First-principles data

Crystal & Space group & Case & Theory & Calculated bandgap [eV] & lab value \\
\hline
Zn4S3Se & Cm & - & GLLB-SC & 3.23 & - \\
In3Sr & P63/mmc & (0001) surface, 7.5 Å film & GGA-PBE & 0.00 & - \\
indium antimonide-I & - & - & HSE & 0.22 & band gap = 0.17 eV (ZnS type, 298 K) \\
hafnium titanate & I-4m2 & (100) face, 5.8-Å-thick slab & HSE03 & 3.84 & HfTiO4 (orthorhombic, Pbcn): optical gap = 3.42 eV (film, annealed, indirect allowed transition, XPS Hf:Ti 0.38:0.62, optical absorption) \\
PbSb2Te4 & R-3m & - & r²SCAN & 0.35 & - \\
HfSSe & C2/m & - & HSE06@PBE & 1.40 & - \\
SnGeTe4 & - & two-dimensional (2D) nanosheet & GGA-PBEsol & 0.00 & - \\
AgCrTe2 & R3m & (11-20) face, 8.2-Å-thick slab & DFT-LDA & 0.00 & - \\
TiFe & Pm-3m & (110) surface, 8.2 Å film & r²SCAN & 0.00 & bulk TiFe (CsCl type, Pm-3m): band gap = 0 eV (a metal, no gap) \\
zinc-blende gallium nitride & F-43m & - & PBE0@PBE & 3.39 & band gap = 3.23 eV (cubic, 300 K) \\
Pb4S3Se & R-3m & - & GGA-PBE & 0.47 & - \\
MoPb2 & P6222 & (0001) face, 7.6-Å-thick slab & PBEsol0 & 0.00 & - \\